Simulation summary

r²SCAN+rVV10 gives Co substituting for Ni (site 1 of 4) in Ti4Ni4Ge3Si5 (Pm) (1 in 8) an average DOS within approximately ±0.4 eV of the Fermi level of 0.600 states/eV per atom.
PBEsol gives the BaSc2S3 (11-20) surface (P-3m1) (thickness t = 5.7 Å) an E_surf of 0.86 J m⁻².
HSE06 predicts that Zr2CoGe2 (C2/m) has an average DOS within approximately ±0.2 eV of the Fermi level of 0.485 states/eV per atom.
HSE06 predicts that Ta5Rh4Pt (P4/mmm) has an average DOS within approximately ±0.2 eV of the Fermi level of 0.608 states/eV per atom.
r2SCAN predicts that the (010) surface of Mn2Fe3Pd (C2/m) (3.5 Å film) has an average DOS within approximately ±0.2 eV of the Fermi level of 0.543 states/eV per atom, an electron spin polarization in an energy window around EF of -53.50 % and a maximum atom-resolved spin moment of 3.953 μB.
HISS gives a film, in (11-20) orientation, of LaTaSi3 (~9 Å thick, indexed on the ordered crystal's axes) a computed electronic band gap of 0.00 eV.
r²SCAN-L gives lanthanum on the scandium site in Sc2PBi (R-3m) (1 of 14 replaced) (remark: doubtful: it includes the strain energy of another functional's geometry) a substitution energy of -0.06 eV.
HSE06 gives L12 ZnPt3 a K0 of 234 GPa.
r²SCAN+SOC gives a neutral Ti vacancy (11-fold site) in Ti6AuAs2 (P31m) (27-atom cell, from the pure elements) (remark: doubtful: it includes the strain energy of another functional's geometry) a defect formation energy of 1.67 eV.
N12 gives neutral interstitial scandium in ScPd5Si (P4/mmm) (28-atom simulation cell) an average DOS within approximately ±0.4 eV of the Fermi level of 0.197 states/eV per atom.
r²SCAN0 gives Ga8BiSe7 (C2/m) (close dopant pair) (remark: doubtful: it includes the strain energy of another functional's geometry) an E(pair) − E(isolated defects) of -0.760 eV.
r2SCAN predicts that the PtSn2 (010) surface (P2_1/c) (thickness t = 6.6 Å) has an E_surf of 0.82 J m⁻².
PBEsol gives N substituting for O (next to 6 Mg) in Mg6MnFeO8 (P4/mmm) (1 in 16) an average DOS within approximately ±0.4 eV of the Fermi level of 0.223 states/eV per atom, an electron spin polarization in an energy window around EF of 89.09 %, a total spin magnetic moment of the cell of 1.075 μB and a maximum atom-resolved spin moment of 3.972 μB.
LAK predicts that the neutral lead vacancy (next to 2 S and 4 Se) in Pb7S3Se4 (C2/m) (28-atom simulation cell, with respect to the elemental phases) (remark: doubtful: it includes the strain energy of another functional's geometry) has a defect formation energy of 2.57 eV.
LAK gives Mn2Co2Ni5 (C2/m) a magnetic moment of 1.65 μB/atom.
PBEsol predicts that the Cs2PdBi2 (010) surface (Cmcm) (thickness t = 15.1 Å) has a computed Eg^dir of 0.687 eV.
PBEsol predicts that Mn2Fe5 (P-1) has an enthalpy of formation of 0.06 eV atom⁻¹.
LDA predicts that the MnAg3S4 (100) surface (I-42m) (thickness t = 11.2 Å) (remark: doubtful: it includes the strain energy of another functional's geometry) has an E_surf of 0.57 J m⁻².
optPBE-vdW predicts that the Mg2Nb2O7 (010) surface (C2/m) (thickness t = 4.4 Å) has a valence band maximum below the vacuum level of 6.72 eV.
r2SCAN predicts that the Ba2MgSn6 (10-10) surface (P-3m1) (thickness t = 18.0 Å) (remark: doubtful) has an average DOS within approximately ±0.2 eV of the Fermi level of 0.281 states/eV per atom.
PBEsol predicts that iridium on the magnesium site in ilmenite magnesium titanium trioxide (1 of 8 replaced) has a computed E_gap (HOMO-LUMO) of 0.000 eV.
HSE06 predicts that a film, in (10-10) orientation, of CaHgSn (thickness ≈ 8 Å) has a computed electronic band gap of 0.00 eV.
PET-OMat-S (machine-learned potential) predicts that the neutral cesium vacancy in CsTlIn2I4 (P2/m) (32-atom simulation cell, with respect to the elemental phases) has a defect formation energy of 2.63 eV.
PBEsol gives magnesium on the nickel site in Y2CoNiO6 (R-3) (1 of 4 replaced) (remark: doubtful) a substitution energy of -3.75 eV.